According to r2SCAN meta-GGA, Y2Hf2O7 pyrochlore has a ΔEf of -3.83 eV atom⁻¹.
At the r2SCAN+rVV10 level, La3BiO in Pm-3m shows a D_calc of 8.29 g/cm^3, a decomposition energy ΔEd (compound minus competing phases) of 99 meV/atom, a cohesive energy per atom of 5.33 eV atom⁻¹ and a D(EF) of 1.01 per eV per atom.
At the Ziman's formula (on r2SCAN's electron-phonon coupling, with PBEsol's spin-orbit correction) level, HfTaMoTc in F-43m (spin-orbit: if heavy) shows a d ln ρe-ph/dT at T = 300 K (r2SCAN, SOC-corrected where applicable) of 0.366 % per K.
At the vdW-DF-cx level, Ca2LaN2 in P-3m1 shows a D_calc of 3.80 g/cm^3, a decomposition energy ΔEd (compound minus competing phases) of 19 meV/atom and a D(EF) of 0.19 per eV per atom.
According to Boltzmann equation in r2SCAN, K10Zn4Ge4Se3S14 in I-4m2 (temperature: 300) has a r2SCAN direction-averaged lattice thermal conductivity κL at 300 K of 0.38 W/(m·K), a minimum over directions of the lattice thermal conductivity κl at 300 K from r2SCAN Boltzmann transport of 0.37 W/(m·K), a ratio of maximum to minimum directional lattice thermal conductivity at 300 K from the Boltzmann transport equation with the r2SCAN functional of 1.06, a mean phonon Γ/ω at 300 K (r2SCAN BTE) of 7.44 % and an off-diagonal share of the lattice thermal conductivity at 300 K from r2SCAN Boltzmann transport of 68.24 %.
At the r2SCAN+rVV10 level, Ta2NiSe6 in P-3m1 shows a G of 24 GPa and a tensile modulus of 60 GPa.
At the rev-vdW-DF2 level, KMoOCl5 in C2/m shows a D_calc of 2.56 g/cm^3 and a decomposition energy ΔEd (compound minus competing phases) of 16 meV/atom.
According to r2SCAN+rVV10, Cs4Cd2GeSiTe8 in P-42m has a D_calc of 5.18 g/cm^3, a decomposition energy ΔEd (compound minus competing phases) of 5 meV/atom and a cohesive energy per atom of 2.93 eV atom⁻¹.
At the r2SCAN meta-GGA level, LiGa2F6 in P42/mnm shows a ΔEf of -2.66 eV atom⁻¹.
According to r2SCAN+rVV10, SbAsO4 (100) in P21/m has an ionization potential of 6.73 eV.
At the r2SCAN+U level, Hf3V4O16 in I-42d (temperature: 300) shows a lattice thermal conductivity along the c axis at 300 K (BTE, r2SCAN+U) of 1.80 W/(m·K).
At the r2SCAN+U level, Cu3Mo2O9 in P-1 shows a magnetic moment of 0.00 μ_B/atom.
At the r2SCAN meta-GGA level, La8BiSe7 in Fm-3m shows a D_calc of 6.58 g/cm^3, a decomposition energy ΔEd (compound minus competing phases) of 17 meV/atom, a cohesive energy per atom of 5.34 eV atom⁻¹ and a D(EF) of 0.55 per eV per atom.
According to strained cells' levels (r2SCAN, without spin-orbit coupling), La3Cu3BiSb3 in C2 has a deformation potential E_def of the valence band of 1.3 eV.
According to r2SCAN meta-GGA, NaH in P63/mmc has a theoretical lowest direct bandgap of 3.27 eV.
At the BEEF-vdW level, ScPtAl in Cmcm shows a D_calc of 8.31 g/cm^3 and a D(EF) of 0.44 per eV per atom.
At the r2SCAN meta-GGA level, MgAu2O4 in C2221 shows a D_calc of 9.19 g/cm^3, a decomposition energy ΔEd (compound minus competing phases) of -27 meV/atom and a cohesive energy per atom of 3.82 eV atom⁻¹.
At the r2SCAN meta-GGA level, Li16Cu32GaGe3Si12 in I4mm shows a ΔEf of -0.18 eV atom⁻¹.
According to r2SCAN meta-GGA, TaNiIr in Pnma has a bulk modulus K of 267 GPa.
At the DFT (PBEsol) level, BaAg3AlSi in P-6m2 shows a G of 14 GPa and a tensile modulus of 38 GPa.
According to r2SCAN+rVV10, Ca3ThTl2Pb6 in P-3m1 has a G of 17 GPa and a tensile modulus of 46 GPa.
According to r2SCAN meta-GGA, Na2CdF4 in Fd-3m has a magnetic moment of 0.00 μ_B/atom.
According to Boltzmann equation in r2SCAN, GaO in Imm2 has an off-diagonal share of the lattice thermal conductivity at 300 K from r2SCAN Boltzmann transport of 0.20 %, a ratio of maximum to minimum directional lattice thermal conductivity at 300 K from the Boltzmann transport equation with the r2SCAN functional of 1.89, a lowest directional κL at 300 K (r2SCAN) of 22.8 W/(m·K), a mean phonon Γ/ω at 300 K (r2SCAN BTE) of 0.77 % and an average lattice thermal conductivity at 300 K from the Boltzmann transport equation with r2SCAN of 32.72 W/(m·K).
According to r2SCAN meta-GGA, LiAlO2 (01-15) in R-3m (a different cut) (remark: perhaps lowered by a distortion) has a surface energy σ of 0.54 J m⁻².